We ran RPBE on the Σ5 (310)[001] symmetric tilt grain boundary in bcc W (remark: the same calculation in r2SCAN missed its lab check) and found that its γGB is 2.120 J m-2.

When the Σ43 (335)[1-10] symmetric tilt grain boundary in CsCl-type NiAl is calculated with DFT (r2SCAN) (remark: not checked against measurements; a lower structure may exist; may depend on the cell's size), the γGB is 0.973 J m-2 and the excess volume per unit area is 0.25 angstrom.

When the Σ43 (335)[1-10] symmetric tilt grain boundary in bcc Mo is calculated with RPBE (remark: the same calculation in r2SCAN missed its lab check), the γGB is 1.460 J m-2.

When the asymmetric 43.1° grain boundary (3 -15 5)/(13 -9 3) (Σ37) in L12 Al3Sc is calculated with DFT-PBEsol (remark: not checked against measurements), the γGB is 1.18 J m-2.

We ran DFT-PBEsol on the Σ5 (310)[001] symmetric tilt grain boundary in fcc Au (remark: the same calculation in r2SCAN missed its lab check) and found that its γGB is 0.541 J m-2.

We ran DFT-PBEsol on Σ3 (445̄)/(2̄2̄7)[11̄0] asymmetric tilt grain boundary in fcc Ir (remark: the same calculation in r2SCAN missed its lab check) and found that its γGB is 1.568 J m-2.

When the diamond-cubic Si Σ3 (111̄)/(1̄1̄5)[11̄0] ATGB is calculated with hybrid DFT (HSE06) (remark: not checked against measurements; a lower structure may exist), the γGB is 0.697 J m-2.

When the asymmetric 101° grain boundary (-1 -2 0)/(0 2 1) in C49 ZrSi2 is calculated with RPBE (remark: not checked against measurements), the γGB is 0.82 J m-2.